Computed values

Crystal, Space group, Functional, Result
RaRhP, No. 198, r2SCAN, density 8.31 g/cc; energy relative to competing phases -101 meV per atom; cohesion energy 4.42 eV/atom; D(E_F) 0.29 per eV per atom
Zn4BeS5, I-4, r2SCAN, density 3.87 g/cc; energy relative to competing phases 9 meV per atom; cohesion energy 3.45 eV/atom
Bi2Ga4O9, P21212, r2SCAN, density 7.12 g/cc; energy relative to competing phases -21 meV per atom; cohesion energy 4.57 eV/atom
MnPt2Se6, No. 12, r2SCAN, density 8.12 g/cc; energy relative to competing phases 102 meV per atom; cohesion energy 3.73 eV/atom; D(E_F) 0.34 per eV per atom